Calculated properties

Within r2SCAN-D4/SMD//B3LYP-D4, Zr–O bond cleavage by H3PO4 in the zirconium silicate cluster model Zr(OH)3-OSi(OH)3 in aqueous solution (explicit solvation by 3 further H2O, 1 mol dm⁻³ etchant, mechanism in which the metal first coordinates the new ligand) (remark: this method missed its lab check; the metal has fewer neighbors than in many solids, so may react far more easily than its film; the metal may hold too few waters; ωB97M-V's barriers on metals are below measured ones; forms with a further bridge, which can be much lower, were left out) is found to have a free energy of activation ΔG_act (25 °C, max. rise from reactants or any prior minimum) of 47.6 kJ mol⁻¹ and a log10(k_Eyring/s⁻¹) per bond at 25 °C with 1 mol/L etchant of 4.4.

Within r2SCAN+rVV10, AlHMe2 adsorbed on Ru(0001), with a quarter layer of O in hcp hollows (2×2) (non-dissociative adsorption, θ = 0.99 nm⁻²) (remark: partly dissociated, with a bond stretched by over 18%; at best metastable, as a reacted form is lower in r2SCAN+rVV10) is found to have a shortest Al-Ru bond length between adsorbate and surface of 2.96 angstrom, a shortest Al-O bond length between adsorbate and surface of 1.88 angstrom, a shortest H-Ru bond length between adsorbate and surface of 1.67 angstrom, a maximum adsorption-induced Al–H bond length change of 0.306 angstrom and a maximum adsorption-induced Al–C bond length change of 0.015 angstrom.